* 4H-SiC in P63mc, C on Si's site next to interstitial O, 4H polytype, charge 0, C1 symmetry, local vibrational mode: the 2nd highest of 6: RPBE at r²SCAN's lattice (remark: may lie within the host's longitudinal optical band) harmonic wavenumber 990 cm-1
* Ti at the Σ9 (221)[1-10] symmetric tilt grain boundary in fcc Rh, substituting for Rh, 2.31 solute atoms per nm²: DFT (r2SCAN) shortest Ti-Rh distance 2.61 Å, Bader charge of the Ti solute 1.57 e, expansion normal to the boundary, relative to the clean one 0.01 Å
* AlBr3 adsorbed on Al/Sc-terminated Al3Sc(111): detailed balance with unit sticking on r²SCAN+rVV10//rev-vdW-DF2 (remark: the same calculation in rev-vdW-DF2 missed its lab check on binding energies) log10 of the desorption rate constant in s⁻¹ (200 °C) -5.2, log10 of the desorption rate constant in s⁻¹ (300 °C) -1.5, log10 of the desorption rate constant in s⁻¹ (400 °C) 1.1
* benzotriazole adsorbed on α-cristobalite SiO2(101) with 2.4 OSiMe3 and 2.4 OH per nm², coverage 0.61 per nm², intact: RPBE-D3//r²SCAN+rVV10 (remark: not checked against measurements; distant slab atoms move, so it may depend on the cell's size; one of several forms of this termination) adsorption energy (negative if bound) -0.88 eV
* wurtzite zinc(II) oxide in #186, Ag substitutional on Zn complexed with a H interstitial defect, charge state 0: DFT (r2SCAN) Bader charge of O (one atom 2.0 Å from the defect's centre) -1.25 e, Bader charge of O (mean over 2 atoms 2.4 Å from the defect's centre) -1.23 e, Bader charge of O (one atom 2.5 Å from the defect's centre) -1.23 e, Bader charge of Zn (mean over 2 atoms 3.1 Å from the defect's centre) 1.28 e, Bader charge of Zn (one atom 3.2 Å from the defect's centre) 1.28 e, Bader charge of O (one atom 3.2 Å from the defect's centre) -1.27 e
* barium-doped HfO2, antipolar orthorhombic phase (Pbca), 3.12% of cation sites doped, 1.56% of oxygen sites vacant as compensation, film constrained in plane to the (111) net of the polar phase, biaxially strained by +2%, own lowest-energy orientation, alloy modeled by one Hf31BaO63 SQS: DFT (PBEsol) (remark: not checked against measurements) energy relative to the polar Pca21 film -6.4 meV per formula unit
* gaseous Al(acac)2, name: bis(acetylacetonato)aluminium: PBE0-D3(BJ)//ωB97X-D3(BJ) (remark: not checked against measurements) vertical ionization energy 4.98 eV, adiabatic ionization energy 4.62 eV, vertical electron affinity 0.71 eV
* In-Ga-Zn oxide (amorphous, 1:1:4 metal atomic ratio), Zn atom (with a share of the trapped electrons; neighbours O at 2.00, 2.01 and 2.03 Å; nearest metal Zn at 2.58 Å; 3.85 Å from the defect) at interstitial H (charge -1; as a hydroxyl; nearest metals Zn at 2.5 Å, In at 2.5 Å, Zn at 2.6 Å, Zn at 2.6 Å and In at 2.7 Å): LAK on r²SCAN geometries (remark: such values missed their lab check; a learned potential made the glass; it may ionize in a larger cell; metals trap two of the electrons, and in HSE06 such forms are almost never as stable as charge +1; includes a lasting rearrangement of the glass) quadrupole coupling C_Q of ⁶⁷Zn -13.8 MHz, field-gradient asymmetry η 0.37
* bare Ru(0001), reaction HfCp(OMe)3 → C8H13HfO3* + H* (by C-H scission; HfCp(OMe)3 = (cyclopentadienyl)trimethoxohafnium) at a full inhibitor layer of acetylacetone (enol) (bound by Hacac → C5H7O2* + ½ H2; 2.5 per nm²), less one molecule per cell,, 1.57 nm² cell: r²SCAN+rVV10 (remark: an unconfirmed saddle; other bonds change too) reacting C-H distance at the transition state 1.34 Å, reacting H-Ru distance at the transition state 1.70 Å, reacting C-Ru distance at the transition state 2.21 Å
* the reaction ZnCl* → Zn* + Cl* on Ir(111): harmonic transition-state theory on r²SCAN+rVV10//rev-vdW-DF2 (remark: the same calculation in rev-vdW-DF2 missed its lab check on barriers) log10 of the forward rate constant in s⁻¹ (200 °C) 6.1, log10 of the forward rate constant in s⁻¹ (300 °C) 7.1, log10 of the forward rate constant in s⁻¹ (400 °C) 7.8, log10 of the backward rate constant in s⁻¹ (300 °C, per site at unit coverages) 9.8
* In-Ga-Zn oxide (amorphous, 2:1:1 metal atomic ratio), O atom (bonded to 2 In and 1 Ga at 1.80 to 2.19 Å), quenched, defect-free, sample ID 7: DFT (r2SCAN) (remark: such values missed their lab check; a learned potential made the glass) quadrupole coupling C_Q of ¹⁷O 5.60 MHz, field-gradient asymmetry η 0.58
* Σ3 (111)[1-10] symmetric tilt CSL boundary in CsCl-type RhAl with Rh substituted by Al, interface area per antisite atom A = 0.61 nm²: DFT (r2SCAN) (remark: not checked against measurements; the fracture surfaces are metastable) Rice-Wang change in the work of separation per antisite atom (negative if embrittling) (antisite atom at its most stable site on either fracture surface) -0.89 eV, change in the work of separation per area (antisite atom at its most stable site on either fracture surface) -0.23 J/m², free-surface segregation energy from a substitutional site in bulk RhAl (negative if bound) (antisite atom at its most stable site on either fracture surface) -2.69 eV
* hydroxylated hexagonal La2O3(0001) (10.0 OH/nm²), full inhibitor layer of butanethiol (bound by BuSH + OH* → C4H9S* + H2O), surface cell area 1.20 nm², 5.8 molecules nm⁻²: HSE06-D3(BJ)//r²SCAN+rVV10 (remark: r2SCAN+rVV10 missed its lab check on layers' densities and losses; the slab has a lower form) mean reaction energy per molecule -0.42 eV, reaction energy of putting back the most weakly held molecule -0.28 eV
* SiCl3CH3 adsorbed on Si-terminated ZrSi2(021) (axes c < a < b): detailed balance with unit sticking on optB88-vdW//rev-vdW-DF2 (remark: the same calculation in rev-vdW-DF2 missed its lab check on binding energies) log10 of the desorption rate constant in s⁻¹ (200 °C) 11.2, log10 of the desorption rate constant in s⁻¹ (300 °C) 11.9, log10 of the desorption rate constant in s⁻¹ (400 °C) 12.4
* gas-phase reaction Hf(CH3)2Cp2 + cyclo[OSiH2OSiH2OSiH2] → Hf(OSiH2OSiH2OSiH2CH3)(CH3)Cp2, second reactant: a molecular model of a siloxane ring of three Si; surface modeled: silica: transition-state theory with Eckart tunneling on PBE0-D3(BJ)//ωB97X-D3(BJ) (remark: not checked against measurements) log10 of the rate constant in cm³ molecule⁻¹ s⁻¹ (100 °C, high-pressure limit) -27.9, log10 of the rate constant in cm³ molecule⁻¹ s⁻¹ (200 °C, high-pressure limit) -25.7, log10 of the rate constant in cm³ molecule⁻¹ s⁻¹ (300 °C, high-pressure limit) -24.2, log10 of the rate constant in cm³ molecule⁻¹ s⁻¹ (400 °C, high-pressure limit) -23.1
* Ta5Ni4P4 in I4/m, r2SCAN structure: LAK + Boltzmann transport with a constant mean free path (remark: the same calculation in r2SCAN missed its lab check) ordinary weak-field Hall coefficient at 295 K (negative if electron-like) (field along a) 2.86 ×10⁻¹⁰ m³/C, ordinary weak-field Hall coefficient at 295 K (negative if electron-like) (field along c) 1.81 ×10⁻¹⁰ m³/C, ordinary weak-field Hall coefficient at 295 K (negative if electron-like) (averaged over directions) 2.51 ×10⁻¹⁰ m³/C